Simulation summary

| formula | symmetry | system | method | remark | result | measured |
|---|---|---|---|---|---|---|
| TiS2 | P-3m1 | +1% biaxial strain in the (0001) plane | r2SCAN meta-GGA | doubtful | density of states within about 0.2 eV of the Fermi level 0.075 states/eV per atom | - |
| B2 GaNi | Pm3̄m | - | RPBE | - | density of states within about 0.2 eV of the Fermi level 0.462 states/eV per atom; mean Fermi velocity 6.959 10⁵ m/s | - |
| fluorite-type CoSi2 | Fm-3m | - | SCAN | - | density of states within about 0.2 eV of the Fermi level 0.323 states/eV per atom; mean Fermi velocity 7.953 10⁵ m/s | - |
| HfTi | Pm-3m | - | GGA-PBE | - | density of states within about 0.2 eV of the Fermi level 2.274 states/eV per atom; mean Fermi velocity 2.891 10⁵ m/s; energy relative to the C2 structure 119.2 meV/atom | - |
| CsKCr4As4 | C2/m | at 1 GPa | GGA-PBE | - | density of states within about 0.2 eV of the Fermi level 0.336 states/eV per atom | - |
| Ti₂Si₂S₄TeSe₃ | - | 2D form, with the lattice vectors of Sn₂Si₂S₄TeSe₃ | GGA-PBEsol | doubtful: a control may not isolate what it is meant to, or may not be quite as described | density of states within about 0.2 eV of the Fermi level 0.185 states/eV per atom | - |
| TaNbN | P3m1 | - | DFT-LDA | - | density of states within about 0.2 eV of the Fermi level 0.398 states/eV per atom; mean Fermi velocity 6.261 10⁵ m/s | - |
| LaZn2 | Imma | at 2 GPa | GGA-PBE | - | density of states within about 0.2 eV of the Fermi level 0.727 states/eV per atom | - |
| Pt2GeSi | P21/m | on the lattice of Ni2GeSi | optB88-vdW | - | density of states within about 0.2 eV of the Fermi level 0.213 states/eV per atom | - |
| Ir2GeSi | P21 | +1.5% biaxial strain in the (001) plane, other dimensions held | PBE+rVV10L | doubtful | density of states within about 0.2 eV of the Fermi level 0.132 states/eV per atom | - |
| FePd₂Pt | Pmmm | +1.6% [010] uniaxial strain | LAK | - | density of states within about 0.2 eV of the Fermi level 0.658 states/eV per atom; mean Fermi velocity 4.249 10⁵ m/s; spin polarisation near the Fermi level -56.20 %; largest spin moment on one atom 3.419 μB | - |
| La₂AlNiO₆ | P4/mmm | (001)-plane biaxial strain: -0.5% | RPBE | - | density of states within about 0.2 eV of the Fermi level 0.101 states/eV per atom | - |
| Heusler Ni₂CuSn | - | - | DFT-LDA | - | density of states within about 0.2 eV of the Fermi level 0.524 states/eV per atom; mean Fermi velocity 6.420 10⁵ m/s | - |
| BaTi2SnS6 | P4/mmm | on the lattice of PbTi2SnS6 | GGA-PBE | doubtful | density of states within about 0.2 eV of the Fermi level 0.247 states/eV per atom | - |
| AgCuSn₂ | Pnnm | - | GGA-PBE | - | density of states within about 0.2 eV of the Fermi level 0.350 states/eV per atom | - |
| CdI2-type FeBr₂ | - | +2% strain along [112̄0], no Poisson relaxation | rev-vdW-DF2 | - | density of states within about 0.2 eV of the Fermi level 0.989 states/eV per atom; mean Fermi velocity 1.170 10⁵ m/s; spin polarisation near the Fermi level -100 %; largest spin moment on one atom 3.457 μB; energy relative to the unstrained cell 1.849 meV/atom; uniaxial stress, positive in tension 1.226 GPa | unstrained FeBr2 (hexagonal, P-3m1): ordered moment 4.4 μB (for Fe, neutron diffraction) |